{"compound": "AgGaP2Se6", "space_group": "P-31c", "method": "r²SCANh", "calculated energy gap [eV]": 1.48, "experimental value": "AgGaP2Se6 (α, orthorhombic, Pbca): band gap 2.6 eV"}
{"compound": "HgZn3S2Te2", "space_group": "R3m", "method": "MVS", "calculated energy gap [eV]": 0.51}